{"formula": "SnSSe", "sg": "P3m1", "case": "under biaxial strain of +2.4% in the (0001) plane, other dimensions fixed", "xc": "PBE0@PBE", "calculated lowest direct band-gap energy E_dir [eV]": 2.000}
{"formula": "MnFePtNi9", "sg": "Amm2", "xc": "DFT-r2SCAN", "calculated E_gap [eV]": 0.00}
{"formula": "antiperovskite Mn₄N", "xc": "DFT-r2SCAN", "net magnetization [μ_B/atom]": 2.83, "measured": "saturation moment per atom = 0.2 μB"}
{"formula": "PbSnO₂", "sg": "P4/nmm", "case": "+0.8% (001) biaxial strain", "xc": "PBE+D3(BJ)", "ε_⊥ (normal to the (001) plane) [%]": -0.854}
{"formula": "In₃AsSb₂", "sg": "Imm2", "xc": "DFT-PBEsol", "unit-cell edge length a [Å]": 4.506, "b-axis lattice constant [Å]": 13.50, "unit-cell edge length c [Å]": 6.334, "density [g/cm^3]": 5.715, "avg. NN distance r_NN [Å]": 2.695}
{"formula": "Sc2Ge2Te5", "sg": "P-3m1", "xc": "GLLB-SC", "electron effective mass m* [m_0]": 0.49}
{"formula": "Ruddlesden–Popper Ba₃Sn₂O₇", "xc": "MACE-MPA-0 (machine-learned potential)", "E_form [eV atom⁻¹]": -2.41}
{"formula": "In2GaAlO6", "sg": "R3", "case": "+2.25% shear strain between [1-100] and [0001]", "xc": "HSE06@PBE", "calculated lowest direct band-gap energy E_dir [eV]": 3.492}